[PBEsol] Ag5Pd in P-62m: volume = 16 Å³/atom